According to optB86b-vdW, bilayer ZnI2 with CdI2-type layers in parallel AbC AbC registry (stacking notation starts at the bottom, capitals mark anions) (remark: not checked against measurements) has an interlayer shear mode (SM) frequency for rigid layers of 12.5 cm^-1 and a wavenumber of the rigid-layer breathing mode of 24.2 cm^-1.
At the r²SCAN+rVV10 level, the short-circuited Mo(110)/Pca2_1-HfO2(001)/Mo(110) heterostructure (8 cation planes thick, bcc Mo strained to fit the film, abrupt single-domain model, polarization counted from cubic fluorite, with 1/2 N added for each outermost cation at its top interface, polarized away from the top interface, at the interface that the polarization points toward) (remark: not checked against measurements) shows an interfacial O–Mo contact density (O in the film, Mo in the electrode) of 8.9 per nm², a shortest contact distance between film O and electrode Mo atoms of 2.07 Å, a mean contact distance between the film's oxygen and the electrode's molybdenum atoms of 2.14 Å, an interfacial Hf–Mo contact density (Hf in the film, Mo in the electrode) of 28.0 per nm², a shortest contact distance between film Hf and electrode Mo atoms of 2.81 Å and a mean contact distance between the film's hafnium and the electrode's molybdenum atoms of 3.23 Å.
According to TASK on r²SCAN geometries, P6_3mc ZnO with a substitutional La_Zn concentration of 5.9×10²⁰ cm⁻³ (1.39% of Zn sites) (periodically doped with neutral impurities, r2SCAN cell parameters from before doping, excluding SOC) (remark: not checked against measurements) has an electron Fermi energy (E_F − E_c) from the unperturbed host band structure at the same carrier concentration of 0.789 eV and an electronic density of states at E_F from the undoped band structure, rigidly filled with the same number of conduction electrons of 1.4e+21 per eV per cm³.
At the PBEsol on HSE06 geometries level, the fluorine–yttrium complex (F_O–Y_Zr) in m-zirconium(IV) oxide (charge +1, spin 1/2, on the O site with 3 Zr at a mean 2.09 Å, about C1 symmetry, nucleus: Zr with 7 O at 2.06 to 2.27 Å, 4.3 Å from the atom with the most spin) (remark: the isotropic part is numerically unsure by about 3 MHz; the isotropic part lacks core polarization) shows an isotropic component of the ⁹¹Zr hyperfine tensor of -1.64 MHz.